DFT results

compound, symmetry, system, functional, remark, result
Ge5Si7, P3m1, on the lattice of Sn5Si7, HISS, -, calculated E_g 0.68 eV
rhombohedral MgZrO3, "R-3c, no. 167", -, GW (G₀W₀@HSE06), -, calculated direct band gap 6.303 eV
chalcopyrite MgGeP2, -, (100)-plane biaxial strain: +1%, SevenNet-0 (machine-learned potential), -, lowest zone-center optical phonon frequency (negative if imaginary) 102.6 1/cm
orthorhombic MgCuZn2, "Cmmm, no. 65", -, DFT-PBEsol, doubtful: it relaxed to a cell whose proportions differ from the given one's by over 8%, heat of formation -0.04 eV/atom